Formula & System & Theory & Remark & Thermochemical reaction threshold ΔE(0 K) [eV] \\
\hline
gas-phase dissociative ionization e⁻ + ZrCl2(NMe2) → ZrCl(NMe2)⁺ + Cl + 2 e⁻ & - & r2SCAN-D4//ωB97X-D3(BJ) & not checked against measurements & 11.58 \\
e + SbOF$_3$ → F + SbOF$_2$+ + 2e (dissociative ionization, gas phase) & - & PBE0-D3(BJ)//ωB97X-D3(BJ) & not checked against measurements; a ground state's spin is unsure & 14.58 \\
gas-phase ion-pair formation e⁻ + Co(C2Me2)(CO)(NO) → Co(CO)(NO)⁻ + MeC≡CMe⁺ + e⁻ & C2Me2: 2-butyne & r2SCAN-D4//ωB97X-D3(BJ) & not checked against measurements & 9.63 \\
the gas-phase dissociative electron attachment e⁻ + RuEt(CO)2 → Ru(CO)2 + C2H5⁻ & - & PBE0-D3(BJ)//ωB97X-D3(BJ) & not checked against measurements & 2.94 \\
the gas-phase dissociative electron attachment e⁻ + Mo(allyl)2 → Mo(allyl) + allyl⁻ & - & PBE0-D3(BJ)//ωB97X-D3(BJ) & not checked against measurements; a ground state's spin is unsure & 2.72 \\
gas-phase DEA channel Ir(PF$_3$)$_3$ + e⁻ → Ir(PF$_3$)$_2$ + PF$_3$⁻ & - & ωB97M-V//ωB97X-D3(BJ) & not checked against measurements & 2.24 \\
Ta⁺ + SH + 2e⁻ product channel in the electron ionization of gas-phase Ta(SH) & - & PBE0-D3(BJ)//ωB97X-D3(BJ) & not checked against measurements; a ground state's spin is unsure; an atom's spin-orbit lowering may be too small & 10.81 \\
the gas-phase dissociative ionization e⁻ + MoClBr3 → MoBr3⁺ + Cl + 2 e⁻ & - & ωB97M-V//ωB97X-D3(BJ) & not checked against measurements & 12.18 \\
gas-phase dissociative electron attachment e⁻ + HfH(NMe2)2 → HfH(NMe2)⁻ + NMe2 & - & r2SCAN-D4//ωB97X-D3(BJ) & not checked against measurements & 3.77 \\
gas-phase dissociative ionization e⁻ + MgEt2 → MgEt⁺ + C2H5 + 2 e⁻ & - & CCSD(T)//ωB97X-D3(BJ) & not checked against measurements & 8.79 \\
gas-phase dissociative electron attachment e⁻ + MgCl(OMe) → MgCl⁻ + OCH3 & - & B2GP-PLYP-D3(BJ)//ωB97X-D3(BJ) & not checked against measurements & 2.55 \\
electron-induced dipolar dissociation of gaseous CH$_3$CF$_2$CH$_3$ into CH$_3$CF$_2$⁺ and CH$_3$⁻ & parent molecule: 2,2-difluoropropane & CCSD(T)//ωB97X-D3(BJ) & not checked against measurements & 11.79 \\
gas-phase dissociative electron attachment e⁻ + Ta(NtBu)Br → Ta(NtBu)⁻ + Br & - & ωB97M-V//ωB97X-D3(BJ) & not checked against measurements; a ground state's spin is unsure; spin-contaminated & 3.38 \\
gas-phase dissociative electron attachment e⁻ + HNsBu2 → CH3CH2CH(CH3)NHC(CH3)CH2CH3⁻ + H & parent molecule: di-sec-butylamine & r2SCAN-D4//ωB97X-D3(BJ) & not checked against measurements & 3.67 \\
gas-phase reaction e + AlCl(OH)2 → Al(OH)2 + Cl⁺ + 2e & - & B2GP-PLYP-D3(BJ)//ωB97X-D3(BJ) & not checked against measurements & 17.93 \\
electron-impact ion-pair formation from gas-phase MnCl(CO)3 giving Mn(CO)3⁺ and Cl⁻ & - & r2SCAN-D4//ωB97X-D3(BJ) & not checked against measurements & 8.09 \\
gas-phase dissociative ionization e⁻ + SiEt2Cl → SiEtCl⁺ + C2H5 + 2 e⁻ & - & B2GP-PLYP-D3(BJ)//ωB97X-D3(BJ) & not checked against measurements & 10.51 \\
gas-phase DEA reaction IrHCl3 + e⁻ → IrCl3⁻ + H & - & ωB97M-V//ωB97X-D3(BJ) & not checked against measurements; a ground state's spin is unsure & -0.95 \\
gas-phase ion-pair formation e⁻ + CuH(vtms) → Cu(vtms)⁺ (rearranged) + H⁻ + e⁻ & vtms: vinyltrimethylsilane & B2GP-PLYP-D3(BJ)//ωB97X-D3(BJ) & not checked against measurements & 8.44 \\
dissociative electron capture by gaseous Si(SiCl$_3$)Cl$_2$ to give Si(SiCl$_3$)Cl + Cl⁻ & - & CCSD(T)//ωB97X-D3(BJ) & not checked against measurements & -0.14 \\
the gas-phase dissociative ionization e⁻ + GaMe(Me-amd) → GaMe + Me-amd⁺ (rearranged) + 2 e⁻ & Me-amd: N,N'-dimethylacetamidinato & r2SCAN-D4//ωB97X-D3(BJ) & not checked against measurements & 10.60 \\
gas-phase dissociative electron attachment e⁻ + ZnMe(iBu) → ZnMe⁻ + iBu & - & r2SCAN-D4//ωB97X-D3(BJ) & not checked against measurements & 2.04 \\
gas-phase dissociative electron attachment e⁻ + AlH3(NHMe2) → AlH2(NHMe2)⁻ + H & - & ωB97M-V//ωB97X-D3(BJ) & not checked against measurements & 3.44 \\
the gas-phase ion-pair formation e⁻ + SrH → Sr⁺ + H⁻ + e⁻ & - & CCSD(T)//ωB97X-D3(BJ) & not checked against measurements & 6.59 \\